Simulation summary

1. tetragonal SrPtSnSi$_2$ [I4mm]: r²SCAN Pt 5d orbital occupancy per atom 9.0, platinum 5d band centre (filled states only, Fermi level at zero) -4.36 eV, Sn 5s orbital occupancy per atom 1.4, tin 5s band centre (filled states only, Fermi level at zero) -7.71 eV, Sn 5p orbital occupancy per atom 3.0, tin 5p band centre (filled states only, Fermi level at zero) -3.40 eV
2. LaY2ScSb4 [P2/m]: r2SCAN+rVV10 Sb 5s orbital occupancy per atom 1.5, antimony 5s band centre (filled states only, Fermi level at zero) -8.96 eV, Sb 5p orbital occupancy per atom 3.9, antimony 5p band centre (filled states only, Fermi level at zero) -2.14 eV